Simulation summary

An O atom (bonded to 1 In and 2 Ga; 3.59 Å from the defect) at interstitial H (charge -1; as a hydroxyl; nearest metals Ga at 2.3 Å, Ga at 2.8 Å, In at 3.3 Å, In at 3.3 Å and In at 3.6 Å) in amorphous InGaZnO4 (cooled at 270 K/ps) was studied in HSE06 on r²SCAN geometries (remark: such values missed their lab check; a learned potential made the glass; metals trap two of the electrons, and in HSE06 such forms are almost never as stable as charge +1), where its electric quadrupole coupling constant C_Q of the O-17 nucleus equals 4.84 MHz.